First-principles data

crystal, space group, system, lab value, functional, remark, result
L12 PdCu₃, -, -1.5% uniaxial strain parallel to [110], "unstrained PdCu3 (Fm-3m): band gap 0 eV (a metal, no gap)", DFT-HSE06, -, computed E_g 0.00 eV
Y₂GaAlN₄, C2/m, +1% uniaxial strain parallel to [010], -, TASK, doubtful, electron effective mass 0.39 m_e
Ni₇Sb, Fm-3m, -, -, PET-OMat-S (machine-learned potential), -, G_VRH 66.21 GPa; E_VRH 176.7 GPa; elastic stiffness c11 232.9 GPa; elastic stiffness c12 150.0 GPa; elastic stiffness c44 90.67 GPa; ν_VRH 0.334
Sc₄FePt, P4/mmm, -, -, DFT-PBEsol, -, density of states within about 0.2 eV of the Fermi energy 0.955 states/eV per atom
WMo₃S₂Se₆, P-6m2, -, -, HSE06+D3(BJ), doubtful: it includes the strain energy of another functional's geometry, enthalpy of formation -0.78 eV atom⁻¹
TiMo₂S₈, P-3m1, under 3 GPa, -, r²SCAN+D3(BJ), doubtful: the cell's symmetry or starting geometry may have kept it from a lower structure, mean atomic volume 19.4 Å^3/atom
TiWV₂C₄, C2/m, -, -, DFT-PBEsol, -, mean atomic volume 9.4 Å^3/atom
NbRu2, P63/mmc, -, -, DFT-PBEsol, -, mean atomic volume 15.1 Å^3/atom
Ga2AlTe4, Aem2, -, -, DFT-PBEsol, -, enthalpy of formation -0.24 eV atom⁻¹
SnPtSSe3, Pm, -, -, r²SCAN+rVV10, -, computed E_g 0.65 eV
KHSO3, P-1, -, -, DFT-r2SCAN, doubtful, harmonic average of the effective mass of holes over crystal directions 4.456 m_e
AgPdNiGa, Pmmm, -, -, HSE12s, -, computed E_g 0.00 eV
C20H28Br2O4, P21/c, at 4 GPa, -, rVV10, -, harmonic average of the effective mass of holes over crystal directions 3.273 m_e
ScTiNi, P-62m, -, -, WC, doubtful: it includes the strain energy of another functional's geometry, enthalpy of formation -0.32 eV atom⁻¹
O₂ClF, Cc, -, -, PBEsol+D3, -, enthalpy of formation -0.34 eV atom⁻¹
Pt₄Al₅Ge, Cmmm, -, -, vdW-DF-C09, -, density of states within about 0.2 eV of the Fermi energy 0.302 states/eV per atom